HLE16 run on InGaSSe (C2/m), Ge substituting for Ga, 1 in 6 finished: net magnetic moment of the simulation cell (spin only) = 0.997 μB, largest single-site spin moment (m_max) = 0.308 μB
r²SCAN run on MgZn5O6 (P2), neutral Zn vacancy (site 2 of 3), 24-atom cell finished: net magnetic moment of the simulation cell (spin only) = 2 μB, largest single-site spin moment (m_max) = 0.375 μB
PBEsol+SOC run on orthorhombic Ca2Al2O5 (Ima2), substitutional Cu on the Ca site (Cu_Ca), sublattice concentration 1/8 finished: net magnetic moment of the simulation cell (spin only) = 0.998 μB, largest single-site spin moment (m_max) = 0.565 μB, highest atom-resolved orbital moment m_L in absolute value = 0.100 μB
MS0 run on double perovskite Ba2MgMoO6, substitutional Cl on the O site (Cl_O), sublattice concentration 1/24 (remark: doubtful: the moment doesn't fit the electron count, so bands are partly filled on this k-mesh) finished: net magnetic moment of the simulation cell (spin only) = 0.538 μB, largest single-site spin moment (m_max) = 0.197 μB
r²SCAN+rVV10 run on Ni2ZrSnO6 (R3), neutral Zr-on-Ni antisite (site 1 of 2), 40-atom cell (remark: not the ground state) finished: net magnetic moment of the simulation cell (spin only) = 12 μB, largest single-site spin moment (m_max) = 1.580 μB
r²SCAN run on wurtz-stannite Ag2CdSiS4, substitutional vanadium on the Ag site, sublattice concentration 1/8 finished: net magnetic moment of the simulation cell (spin only) = 3.926 μB, largest single-site spin moment (m_max) = 2.761 μB
r²SCAN+rVV10 run on orthorhombic SrYCuSe3 (Cmcm), substitutional Mn on the Cu site (Mn_Cu), sublattice concentration 1/6 (remark: doubtful: the moment doesn't fit the electron count, so bands are partly filled on this k-mesh) finished: net magnetic moment of the simulation cell (spin only) = 4.222 μB, largest single-site spin moment (m_max) = 3.935 μB
GGA-PBEsol run on L12 VPd3, substitutional Mo on the vanadium site (Mo_V), doped with 25% molybdenum finished: net magnetic moment of the simulation cell (spin only) = 5.546 μB, largest single-site spin moment (m_max) = 1.589 μB
GGA-PBEsol run on rhombohedral LiScTi2O6 (R3), neutral vacancy on the Li sublattice (V_Li), 40 atoms per supercell finished: net magnetic moment of the simulation cell (spin only) = 1 μB, largest single-site spin moment (m_max) = 0.120 μB
optPBE-vdW run on monoclinic ordered Hf0.5Ti2.5N2O3 (Cm), substitutional vanadium on the Ti site (site 2 of 5), sublattice concentration 1/15 finished: net magnetic moment of the simulation cell (spin only) = 0.998 μB, largest single-site spin moment (m_max) = 0.753 μB
HSE run on tetragonal K2GeCl6 (I4/m), neutral H interstitial (H_i), 36 atoms per supercell finished: net magnetic moment of the simulation cell (spin only) = 1 μB, largest single-site spin moment (m_max) = 0.268 μB
mBJ run on tetragonal Zn2OSe (I-42d), substitutional As on the Se site (As_Se), sublattice concentration 1/8 finished: net magnetic moment of the simulation cell (spin only) = 1 μB, largest single-site spin moment (m_max) = 0.338 μB